First-principles data

[r2SCAN meta-GGA] AlN (P63mc), wurtzite structure, in compression along [2-1-10], other stresses relaxed (remark: past the first instability in r2SCAN): compressive Cauchy stress at a compressive strain of 14% = 72.8 GPa
[RPBE] indium arsenide (InAs) (F-43m, #216), under uniaxial compression along [100], all other stress components relaxed: compressive Cauchy stress at a compressive strain of 24% = 5.11 GPa, compressive Cauchy stress at a compressive strain of 26% = 5.06 GPa, compressive Cauchy stress at a compressive strain of 28% = 4.95 GPa
[RPBE] cobalt aluminide (CoAl) (Pm-3m, #221), under uniaxial compression along [110], all other stress components relaxed: compressive Cauchy stress at a compressive strain of 12% = 25.0 GPa, compressive Cauchy stress at a compressive strain of 13% = 24.9 GPa, compressive Cauchy stress at a compressive strain of 14% = 24.1 GPa
[r2SCAN meta-GGA] gallium antimonide (GaSb) (F-43m, #216), under uniaxial compression along [111], all other stress components relaxed (remark: past the first instability in r2SCAN): compressive Cauchy stress at a compressive strain of 16% = 14.6 GPa, compressive Cauchy stress at a compressive strain of 18% = 15.5 GPa, compressive Cauchy stress at a compressive strain of 20% = 15.1 GPa